Simulation summary

1. MgCdZn4Te6 (space group P3m1, #156): WC (remark: doubtful: it includes the strain energy of another functional's geometry) enthalpy of formation -0.46 eV atom⁻¹
2. Ba2IrZnN (space group P4/mmm, #123): LDA (remark: doubtful: it includes the strain energy of another functional's geometry) enthalpy of formation -0.50 eV atom⁻¹
3. Li2BiIO6 (space group Fm-3m, #225): RPA@r²SCAN enthalpy of formation -0.94 eV atom⁻¹
4. LaAuO (space group P4/nmm): mBEEF enthalpy of formation -2.46 eV atom⁻¹
5. MoP (molybdenum phosphide) (space group Fm-3m, #225): LDA enthalpy of formation -0.08 eV atom⁻¹
6. InGa2AsP2 (space group I-4m2, #119): GGA-PBEsol enthalpy of formation -0.29 eV atom⁻¹
7. ordered K2S0.5Se0.5 (space group P4/mmm, #123): PET-OMat-S (machine-learned potential) enthalpy of formation -1.09 eV atom⁻¹
8. Ca2CuIn (space group P4/mmm): rev-vdW-DF2 (remark: doubtful: it includes the strain energy of another functional's geometry) enthalpy of formation -0.29 eV atom⁻¹
9. MoRu2 (space group P-6m2, #187): HSE enthalpy of formation 0.08 eV atom⁻¹
10. Sn3Se2Te4 (space group P-3m1): HSE06+D3(BJ) (remark: doubtful: it includes the strain energy of another functional's geometry) enthalpy of formation -0.12 eV atom⁻¹
11. InSbGeS4 (space group R3m): r²SCAN+rVV10 enthalpy of formation -0.47 eV atom⁻¹
12. Cd3Hg3S4Se2 (space group P3m1, #156): vdW-DF3-opt2 enthalpy of formation -0.43 eV atom⁻¹
13. β-cristobalite silicon dioxide (space group I-42d, #122): HSE (remark: doubtful: it includes the strain energy of another functional's geometry) enthalpy of formation -2.98 eV atom⁻¹; vs experiment: SiO2 (α-quartz, P3121): formation enthalpy -911 kJ/mol, or -3.15 eV/atom (298 K)
14. InRu2Al3 (space group P4/mmm): LDA enthalpy of formation -0.42 eV atom⁻¹
15. Na2LaBiSe2S2 (space group P2/m, #10): r²SCAN enthalpy of formation -1.46 eV atom⁻¹
16. TiAgZnIn (space group P4mm, #99): HSE enthalpy of formation -0.13 eV atom⁻¹
17. YTiP2 (space group R-3m, #166): r²SCAN enthalpy of formation -1.50 eV atom⁻¹
18. MgRh5 (space group R32, #155): HSE enthalpy of formation -0.15 eV atom⁻¹
19. ZnGaAlSe3Te (space group P1, #1): r²SCAN enthalpy of formation -0.78 eV atom⁻¹
20. InGa3NAs3 (space group Pm, #6): MS-PBEl enthalpy of formation -0.14 eV atom⁻¹
21. Sr3MgCo2O6 (space group C2, #5): r²SCAN+rVV10 (remark: not the ground state) enthalpy of formation -2.33 eV atom⁻¹
22. ZrNbN2 (space group Pmmn, #59): optB88-vdW (remark: doubtful: it includes the strain energy of another functional's geometry) enthalpy of formation -1.78 eV atom⁻¹
23. HfZrO2 (space group P321): GGA-PBEsol enthalpy of formation -2.73 eV atom⁻¹
24. ZnCdAl3GaO8 (space group P-1): HSE enthalpy of formation -2.27 eV atom⁻¹
25. CdZnAl3InO8 (space group Cm): HSE enthalpy of formation -2.21 eV atom⁻¹
26. Ta2Nb5 (space group I4/mmm): vdW-DF enthalpy of formation 0.00 eV atom⁻¹
27. RhPtAl2 (space group Fm-3m, #225): r²SCAN enthalpy of formation -1.05 eV atom⁻¹
28. Pb2CdSnTe4 (space group P4mm, #99): optPBE-vdW enthalpy of formation -0.35 eV atom⁻¹
29. SrPtZnAl2 (space group I4mm): r²SCAN+D3(BJ)-ATM enthalpy of formation -0.69 eV atom⁻¹
30. Pd3Sn2S2 (space group R-3m, #166): PET-OMat-S (machine-learned potential) enthalpy of formation -0.45 eV atom⁻¹
31. TaNbCN (space group Pmm2): HSE (remark: doubtful: it includes the strain energy of another functional's geometry) enthalpy of formation -0.78 eV atom⁻¹
32. BiAlSb2S6 (space group R3m, #160): r²SCAN+D3(BJ) enthalpy of formation -0.54 eV atom⁻¹